Computed values

DFT-r2SCAN predicts that the (001) surface of Zr4GeP (space group P4/mcc) (ending in half a plane of GeP over 4 Zr) has a scalar surface stress ½ Tr f (positive if tensile) of 1.1 N/m.

DFT-r2SCAN predicts that the (010) surface of Pt7Zn12 (space group Pbam) (ending in PtZn over Zn) has a scalar surface stress ½ Tr f (positive if tensile) of 0.4 N/m.

DFT-r2SCAN gives the perovskite CaMoO3(001) surface (terminated by 2 O over O) a scalar surface stress ½ Tr f (positive if tensile) of 2.1 N/m.

r2SCAN+rVV10 gives the Ag2SnTeS2(010) surface (space group No. 36) (terminated by 2 Ag over 2 S) a scalar surface stress ½ Tr f (positive if tensile) of 0.2 N/m.

DFT-r2SCAN predicts that the Sc5CP2(010) surface (space group No. 55) (terminated by Sc over P) has a scalar surface stress ½ Tr f (positive if tensile) of 0.7 N/m.

DFT-r2SCAN predicts that the YCu2Ge2(103) surface (space group No. 139) (terminated by Cu over Ge) has a scalar surface stress ½ Tr f (positive if tensile) of 0.5 N/m.

DFT-r2SCAN predicts that the ScRhSi(100) surface (space group No. 62) (terminated by Sc over Rh) has a scalar surface stress ½ Tr f (positive if tensile) of 0.7 N/m.

r2SCAN+rVV10 gives the (001) surface of La6SnP4 (space group Cmcm) (ending in half a plane of LaSn over La) a scalar surface stress ½ Tr f (positive if tensile) of 0.4 N/m.

r2SCAN+rVV10 predicts that the Sr2ZnBi2(110) surface (space group No. 72) (terminated by Sr over Bi) has a scalar surface stress ½ Tr f (positive if tensile) of 0.2 N/m.

DFT-r2SCAN gives the (101) surface of CeAg2Ge2 (space group I4/mmm) (ending in half a plane of Ce over Ag) a scalar surface stress ½ Tr f (positive if tensile) of 0.3 N/m.

DFT-r2SCAN predicts that the pyrochlore yttrium iridate(100) surface (terminated by a half layer of Y2Ir2 over O) has a scalar surface stress ½ Tr f (positive if tensile) of -2.5 N/m.

DFT-r2SCAN predicts that the (130) surface of Ta3GeN (space group Cmcm) (ending in Ge over Ta) has a scalar surface stress ½ Tr f (positive if tensile) of 3.7 N/m.

r2SCAN+rVV10 predicts that the NaDySe2(10-11) surface (space group No. 166) (terminated by a half layer of Na over Se) (remark: 4f levels left out) has a scalar surface stress ½ Tr f (positive if tensile) of 0.2 N/m.

r2SCAN+rVV10 predicts that the AgNbO(SeO3)2(110) surface (space group No. 63) (terminated by O over a half layer of Ag, Se and 3 O) has a scalar surface stress ½ Tr f (positive if tensile) of -0.6 N/m.

DFT-r2SCAN gives the (110) surface of LaAu (space group Cmcm) (ending in Au over La) a scalar surface stress ½ Tr f (positive if tensile) of 0.6 N/m.

DFT-r2SCAN gives the (101) surface of TaAgAu (space group P4/nmm) (ending in half a plane of Au over TaAg) a scalar surface stress ½ Tr f (positive if tensile) of 1.4 N/m.